At the DFT-LDA level, a neutral S vacancy (site 4 of 5) in Mo4S5Se3 [P3m1] (36-atom cell, from the pure elements) (remark: doubtful: it includes the strain energy of another functional's geometry) shows a defect formation enthalpy ΔHf of 3.7 eV.

According to DFT (PBEsol), neutral antisite Co on the Ni sublattice in monoclinic FeCo2NiB2 [No. 8] (36-atom supercell, referenced to the pure elements) has a defect formation enthalpy ΔHf of -0.1 eV.

According to DFT (PBE), neutral O in an interstitial position in tetragonal Si3C [No. 115] (supercell of 32 atoms, under silicon-rich conditions) has a defect formation enthalpy ΔHf of -2.4 eV.

According to LAK, a neutral O vacancy (next to 2 Si) in SnGeSi2O8 [Immm] (36-atom cell, from the pure elements) (remark: doubtful: it includes the strain energy of another functional's geometry) has a defect formation enthalpy ΔHf of 4.4 eV.

At the DFT (PBEsol) level, neutral antisite Si on the Ge sublattice in monoclinic GeSi2N4 [No. 11] (28-atom supercell, referenced to the pure elements) (remark: doubtful: it includes the strain energy of another functional's geometry) shows a defect formation enthalpy ΔHf of -2.3 eV.

According to DFT (PBE), neutral F in an interstitial position in trigonal In2AlN3 [No. 156] (36-atom supercell, referenced to the pure elements) has a defect formation enthalpy ΔHf of -1.4 eV.

According to DFT (PBE), a neutral Mo monovacancy in hexagonal NbMoS2Se2 [No. 187] (24-atom supercell, referenced to the pure elements) (remark: doubtful: it includes the strain energy of another functional's geometry) has a defect formation enthalpy ΔHf of 5.0 eV.

At the MACE-MPA-0+D3(BJ) (machine-learned potential) level, neutral antisite Ge on the Si sublattice (site 2 of 5) in monoclinic GeSi5N8 [No. 6] (28-atom supercell, referenced to the pure elements) shows a defect formation enthalpy ΔHf of 2.4 eV.

At the DFT (PBEsol) level, a neutral Sn monovacancy in trigonal Pb2SnI6 [No. 164] (36-atom supercell, referenced to the pure elements) (remark: doubtful: it includes the strain energy of another functional's geometry) shows a defect formation enthalpy ΔHf of 2.4 eV.

According to DFT-LDA, a neutral Hf monovacancy (site 1 of 2) in tetragonal BaSr2Hf3O9 [No. 123] (30-atom supercell, referenced to the pure elements) (remark: doubtful: it includes the strain energy of another functional's geometry) has a defect formation enthalpy ΔHf of 17.9 eV.

At the DFT (PBEsol) level, a neutral Si monovacancy (site 1 of 6) in monoclinic Sn2Si3 [No. 8] (supercell of 30 atoms, under silicon-rich conditions) shows a defect formation enthalpy ΔHf of -0.7 eV.

According to MACE-MPA-0 (machine-learned potential), a neutral Si monovacancy in tetragonal CoNiSi4 [No. 123] (24-atom supercell, referenced to the pure elements) has a defect formation enthalpy ΔHf of 1.6 eV.

According to PBE+D3(BJ), a neutral Hg monovacancy (site 5 of 6) in trigonal Hg6Se5Te [No. 156] (36-atom supercell, referenced to the pure elements) (remark: doubtful: it includes the strain energy of another functional's geometry) has a defect formation enthalpy ΔHf of 2.0 eV.

According to PET-OMat-S (machine-learned potential), a neutral Ge vacancy (site 3 of 7) in Ge7Si3 [R3m] (30-atom cell, Ge-rich) has a defect formation enthalpy ΔHf of 2.3 eV.

According to AM05, a neutral Sb monovacancy in cubic Na3SbO3 [No. 217] (28-atom supercell, referenced to the pure elements) (remark: doubtful: it includes the strain energy of another functional's geometry) has a defect formation enthalpy ΔHf of 7.9 eV.

According to DFT (r2SCAN), neutral O in an interstitial position in hexagonal WMoN2 [No. 194] (32-atom supercell, referenced to the pure elements) (remark: doubtful: it includes the strain energy of another functional's geometry) has a defect formation enthalpy ΔHf of 2.3 eV.

According to DFT (r2SCAN), neutral antisite Zn on the Se sublattice in monoclinic ZnN2H4Se [No. 4] (32-atom supercell, referenced to the pure elements) (remark: doubtful: it includes the strain energy of another functional's geometry) has a defect formation enthalpy ΔHf of 4.7 eV.

According to PET-OMat-S (machine-learned potential), the neutral Ga self-interstitial in trigonal Pt2Ga3 [No. 164] (supercell of 30 atoms, under platinum-rich conditions) has a defect formation enthalpy ΔHf of 2.2 eV.

According to DFT (PBE), a neutral Te monovacancy (site 2 of 5) in monoclinic Mg2Cd3Te5 [No. 8] (30-atom supercell, referenced to the pure elements) has a defect formation enthalpy ΔHf of 3.2 eV.

According to PET-MAD-S 1.6 (machine-learned potential), neutral antisite Sn on the Nb sublattice in hexagonal NbSnS2 [No. 194] (32-atom supercell, referenced to the pure elements) has a defect formation enthalpy ΔHf of 4.7 eV.

According to DFT (r2SCAN), a neutral O monovacancy (4-fold site) in rhombohedral cadmium metastannate [No. 155] (30-atom supercell, referenced to the pure elements) has a defect formation enthalpy ΔHf of 3.8 eV.

At the AM05 level, a neutral Al monovacancy (4-fold site) in tetragonal SrAl4 [No. 139] (supercell of 25 atoms, under strontium-rich conditions) shows a defect formation enthalpy ΔHf of 0.7 eV.

At the SevenNet-0 (machine-learned potential) level, neutral antisite In on the Ga sublattice in hexagonal InGaO3 [No. 194] (30-atom supercell, referenced to the pure elements) shows a defect formation enthalpy ΔHf of 1.1 eV.

According to PET-OMat-S (machine-learned potential), neutral antisite Mn on the Ga sublattice (next to 4 Mn and 8 V) in tetragonal V3Mn3Ga2N2 [No. 115] (40-atom supercell, referenced to the pure elements) has a defect formation enthalpy ΔHf of 0.4 eV.